Simulation summary

anisotropic Eliashberg theory in PBEsol gives rock-salt hafnium(III) nitride a superconducting transition temperature from anisotropic Eliashberg theory of 7.7 K. When it is measured, the superconducting temperature is 8.8 K (B1 (NaCl type), about 0% nonmetal vacancies).
anisotropic Eliashberg theory in PBEsol gives Hg₂Ca (P6/mmm) a superconducting transition temperature from anisotropic Eliashberg theory of 0.6 K.
anisotropic Eliashberg theory in PBEsol gives Ni₆SbTe₂ (I4mm) a superconducting transition temperature from anisotropic Eliashberg theory of 0.0 K.
anisotropic Eliashberg theory in PBEsol predicts that PdCaBN (P4/nmm) has a superconducting transition temperature from anisotropic Eliashberg theory of 0.4 K.